First-principles data

Mn₂Fe₂NiPd₂ (No. 107)
functional: MACE-MPA-0 (machine-learned potential)
bulk modulus: 121 GPa

Sr₂YScAg₂S₂Se₄ (No. 12)
functional: PET-OMat-S (machine-learned potential)
bulk modulus: 50 GPa

SrLa₃Pd₄As₄ (No. 12)
functional: GGA-PBEsol
bulk modulus: 94 GPa

CaZnSn (No. 216)
functional: GGA-PBEsol
bulk modulus: 50 GPa

SnGeSi4 (I-4m2)
functional: GGA-PBEsol
bulk modulus: 77 GPa

NiAl2O4 (Fd-3m)
functional: GGA-PBEsol
bulk modulus: 205 GPa

YGaI₄ (No. 12)
functional: rVV10
bulk modulus: 15 GPa

Ta₃C₂N (No. 40)
functional: PET-MAD-S 1.6 (machine-learned potential)
bulk modulus: 287 GPa